Calculated properties

thermal ALD of Ir on Ir(111) from Ir(CH2CHCH2)3, then (CH3)2NNH2, doses: 10 Pa for 2 s then 100 Pa for 10 s, with 5 s purges; a mean-field microkinetic model on r²SCAN+rVV10//rev-vdW-DF2 (worse than guessing on published processes) (remark: this model missed its lab check; the precursor already loosens a ligand as it lands; the model has no sink for the precursor's carbon, so any that stays limits growth; no growth of Ir, with solid C favoured; that may be false, as this functional puts deposition too far uphill; not yet steady); net growth per cycle (GPC) of Ir at 100 °C 0.00 atoms/nm²